At the ωB97M-V/SMD//B3LYP-D4 level, the third transition state in the aqueous cleavage of the Si-O bond of Si(OH)3-OH by two HF (3 further explicit waters, etchant at 1 mol/L, its parts already together, associative path; at this point: Si-O breaks) shows a Si-O Wiberg bond order (bond to the leaving group) of 0.24, an intrinsic atomic orbital charge on the central Si of 1.96 e and an intrinsic atomic orbital charge on the leaving O of -0.74 e. According to optB88-vdW//r²SCAN+rVV10, the reaction AlEt3 → C6H14Al* + H* (by C-H scission; AlEt3 = triethylaluminium) on bare W(110) (1.13 nm² cell) (remark: not checked against measurements) has a reaction energy (from the separated reactants to the adsorbed products) of -2.60 eV. At the PBEsol at r²SCAN's lattice level, C on the Al site in wurtzite AlN (charge -1, Cs symmetry, atom: the defect's C, with 3 N and 2 Al as neighbours) shows a single-atom (Einstein) wavenumber (stiffest axis, with all other atoms held) of 674 cm-1. At the r²SCAN+rVV10//rev-vdW-DF2 level, SiHCl$_2$ adsorbed on the Si-terminated C54-TiSi$_2$(111) surface precovered with 8.8 Si atoms/nm² (surface cell area 1.36 nm²) (remark: the same calculation in rev-vdW-DF2 missed its lab check on clean surfaces) shows a formation energy (against HCl(g), SiH4(g) and H2(g)) of -2.41 eV and a change in adsorption energy from the clean surface (positive if weaker) of -0.12 eV.